Computed values

InAsO4·H2O (P-1, triclinic) by DFT-r2SCAN -> n(As 4s) per atom summed over filled states 0.5, band center ε_4s − E_VBM of occupied As states -8.25 eV, n(As 4p) per atom summed over filled states 1.2, band center ε_4p − E_VBM of occupied As states -4.42 eV, n(O 2p) per atom summed over filled states 4.9, band center ε_2p − E_VBM of occupied O states -2.49 eV
Ta4NbMo5 (P4/mmm) by DFT-r2SCAN -> Fermi-level DOS projected onto Ta 5d orbitals (per eV per Ta atom) 0.37, Fermi-level DOS projected onto Nb 4d orbitals (per eV per Nb atom) 0.40, Fermi-level DOS projected onto Mo 4d orbitals (per eV per Mo atom) 0.56
Ba3InPu2O9 (P-3m1, trigonal) by DFT-r2SCAN -> calculated energy gap including spin-orbit interaction 0.00 eV
Sc6P3TeS2 (C2/m, monoclinic) by DFT-r2SCAN -> principal EFG component V_zz at the Te site -1.60 ×10²¹ V/m², (V_xx − V_yy)/V_zz at the Te site 0.21, principal EFG component V_zz at the S site -0.62 ×10²¹ V/m², (V_xx − V_yy)/V_zz at the S site 0.65, size of the S NMR quadrupolar coupling C_Q 1.03 MHz, highest ν_NQR(S) 0.551 MHz
BaFe4InO7 (P21) by r2SCAN+U -> dE_g/dP 22.8 meV/GPa, calculated volume deformation potential of the band gap a_V -2.77 eV, calculated logarithmic volume derivative of the minimum direct bandgap -2.79 eV, slope of ln(magnetic moment) vs. ln(volume) 0.13, bulk modulus −V(∂P/∂V) 121 GPa
Y2FeIr4B4 (Fmmm, orthorhombic) by DFT-r2SCAN -> size of the B NMR quadrupolar coupling C_Q 0.893 MHz, highest ν_NQR(B) 0.496 MHz
Ba2YMoO6 (P2_1/c, monoclinic) by r2SCAN+U -> calculated bandgap 0.7 eV
EuCu (Pnma), 151Eu Mössbauer spectrum by DFT-r2SCAN -> chemical isomer shift of europium with respect to EuF3 -5.5 mm/s, quadrupole coupling eQV_zz at the Eu site 9.02 mm/s, principal EFG component V_zz at the Eu site 7.18 ×10²¹ V/m², (V_xx − V_yy)/V_zz at the Eu site 0.96
CaMgAu2Sb2 (Pm), 121Sb Mössbauer spectrum by DFT-r2SCAN -> mean IS (vs. InSb) 0.42 mm/s
FeC6N2H4Br2 (Pmc21) by r2SCAN+rVV10 -> AFM–PM transition temperature T_N 19 K, mean-field estimate of the ordering temperature 53 K, paramagnetic Curie–Weiss temperature -29 K, width of the magnon spectrum 8.4 meV, maximum spin wave speed c_max 3.5 km s⁻¹
Ti4CuSnC2 (P-6m2, hexagonal) by DFT-r2SCAN -> N(E_F) with SOC 0.58 per eV per atom
Hf4AlC2Sb (P-6m2, hexagonal) by DFT-r2SCAN -> Re(ε) at 633 nm -2.6, imaginary relative permittivity (2nk) at 633 nm 16
Ba4Pd2Ag (Cm, monoclinic) by DFT-r2SCAN -> Drude plasma energy ħΩ_p 2.02 eV, Fermi velocity v_F (rms) 3.47 ×10⁵ m/s, product of resistivity and mean free path 45.3 ×10⁻¹⁶ Ω m², minimum plasma frequency 1.49 eV, largest intraband plasma frequency 2.34 eV, ρλ product along the best axis 36.0 ×10⁻¹⁶ Ω m²
KLi2CeBr6 (R3, rhombohedral) by r2SCAN+U -> local magnetic moment on Ce 1.01 μB
usovite-type Ba2CaCuFe2F14 by r2SCAN+U -> size of the Ca NMR quadrupolar coupling C_Q 2.37 MHz, highest ν_NQR(Ca) 0.482 MHz, principal EFG component V_zz at the Cu site -21.0 ×10²¹ V/m², (V_xx − V_yy)/V_zz at the Cu site 0.62, size of the Cu NMR quadrupolar coupling C_Q 112 MHz, highest ν_NQR(Cu) 59.3 MHz
ZrCoGe (P4/nmm, tetragonal) by DFT-r2SCAN -> magnetic moment per atom 0.3 μ_B/atom